Task: estimate the DFT-HSE06 result for the Ga–O complex (Ga_Zn–O_i) in IGZO in P2/m (Ga and Zn ordered in rows, charge 0, spin 1/2, about C1 symmetry, nucleus: Zn with 6 O at 2.00 to 2.29 Å, 2.29 Å from the atom with the most spin) (remark: this charge is never the stable one; the isotropic part lacks core polarization).
Answer: isotropic ⁶⁷Zn hyperfine coupling a -10.7 MHz and axial ⁶⁷Zn hyperfine coupling b (A∥ = a + 2b) 2.13 MHz

Q: What does DFT-HSE06 give for Ru replacing Zn in zinc(II) oxide (charge +1, spin 5/2, about C3v symmetry, nucleus: Zn with 4 O at 1.95 to 2.02 Å, 3.29 Å from the atom with the most spin, mean of 3 alike) (remark: the isotropic part lacks core polarization)?
A: The isotropic ⁶⁷Zn hyperfine coupling a is 0.26 MHz and the axial ⁶⁷Zn hyperfine coupling b (A∥ = a + 2b) is 0.19 MHz.